formula	system	theory	remark	transition-state H–C distance (reacting atoms) [angstrom]	transition-state Mo–O distance (reacting atoms) [angstrom]	transition-state O–H distance (reacting atoms) [angstrom]	transition-state Mo–C distance (reacting atoms) [angstrom]
a-Al2O3 slab with 7.2 surface OH per nm²	reaction O-H* + Mo(PhEt)2 → O-Mo(PhEt)(PhEt·H)* (Mo(PhEt)2 = bis(ethylbenzene)molybdenum) at a full inhibitor layer of acetic acid (bound by AcOH + OH* → C2H3O2* + H2O; 5.4 per nm²), simulation cell cross-section 1.11 nm²	r²SCAN+rVV10	an unconfirmed saddle; one patch of a glass that a learned potential made; the reference layer relaxed to a lower form; the slab has a lower form	1.36	2.21	1.31	3.39